Computed values

formula & symmetry & system & method & result \\
\hline
fluorite-type CoF₂ (110) & - & outermost layer CoF₂, subsurface CoF₂ & r2SCAN+U & m_loc of the uppermost Co sites 2.63 Bohr magnetons \\
Ce₃Al₂I₂ (001) & C2/m & outermost layer I, subsurface I and Ce & r2SCAN+rVV10 & m_loc of the uppermost Ce sites 1.15 Bohr magnetons \\
V3AsTe3 & P63/m & (10-10) surface, ending in Te over V & r2SCAN meta-GGA & m_loc of the uppermost V sites 1.79 Bohr magnetons \\
Bi3FeO6 & Cmc21 & (110) surface, ending in O over Bi, O and Fe & r2SCAN+U & m_loc of the uppermost Fe sites 3.73 Bohr magnetons \\
Ba₂SrRhO₆ (001) & C2/m & outermost layer a half-occupied layer of Sr, subsurface O & r2SCAN meta-GGA & m_loc of the uppermost Rh sites 1.19 Bohr magnetons \\
GeVTe6 & C2/m & (201) surface, ending in half a plane of Te over Te, Te, half a plane of Te and V & r2SCAN+rVV10 & m_loc of the uppermost V sites 1.41 Bohr magnetons \\
La₂FeAlO₆ (101̄1) & R3̄ & outermost layer O, subsurface a half-occupied layer of Al and LaO & r2SCAN+U & m_loc of the uppermost Fe sites 3.84 Bohr magnetons \\
Na₂Cu₂Si₄O₁₁ (010) & P1̄ & outermost layer Na, subsurface O and Si & r2SCAN meta-GGA & m_loc of the uppermost Cu sites 0.65 Bohr magnetons \\
NiPt & I41/amd & (101) surface, ending in Ni over Pt & r2SCAN meta-GGA & m_loc of the uppermost Ni sites 1.14 Bohr magnetons; m_loc of the uppermost Pt sites 0.38 Bohr magnetons \\
β-TaRu (110) & - & outermost layer TaRu, subsurface TaRu & r2SCAN meta-GGA & m_loc of the uppermost Ru sites 0.00 Bohr magnetons \\
GdNbO4 & C2/c & (110) surface, ending in GdO over O & r2SCAN meta-GGA & m_loc of the uppermost Gd sites 6.79 Bohr magnetons \\
goethite (FeO(OH)) & Pnma & (001) surface, ending in H over half a plane of O, half a plane of O and Fe & r2SCAN+U & m_loc of the uppermost Fe sites 3.71 Bohr magnetons \\
InCr₂Se₄ (111) & Fd3̄m & outermost layer a half-occupied layer of Cr, subsurface In & r2SCAN meta-GGA & m_loc of the uppermost Cr sites 3.50 Bohr magnetons \\
Mn3Pd5 & Cmmm & (221) surface, ending in Mn3Pd5 over Mn3Pd5 & r2SCAN meta-GGA & m_loc of the uppermost Mn sites 4.27 Bohr magnetons \\
FeRuO₄ (101̄) & P2₁/c & outermost layer 2 O, subsurface FeRu & r2SCAN meta-GGA & m_loc of the uppermost Ru sites 1.21 Bohr magnetons; m_loc of the uppermost Fe sites 3.52 Bohr magnetons \\
Pu₂C₃ (100) & I4̄3d & outermost layer a half-occupied layer of C, subsurface Pu₂C & r2SCAN meta-GGA & m_loc of the uppermost Pu sites 4.49 Bohr magnetons \\